Computed values

Mg₄SeTe₃ [P4̄m2] / DFT-PBEsol / incompressibility: 39 GPa
CNdRh₃ [Pm3̄m], -1.5% equibiaxial strain in (001) / DFT-r2SCAN / mean atomic volume: 14.7 Å³ per atom
Cr₃N₄Ti [Pm3̄m] / SCAN / net spin moment: 1.02 μB per atom
As₂Ge₂Te₅ [P3̄m1] / DFT-HSE06 / calculated bandgap: 0.53 eV